First-principles data

crystal	system	method	remark	most-stable-site segregation energy, bulk RuAl same-site reference, negative when bound [eV]
substitutional Ti on the Ru site at the Σ5(310)[001] symmetric tilt grain boundary of CsCl-type RuAl	1.18 at/nm² of solute	GGA-PBEsol	not checked against measurements	-1.55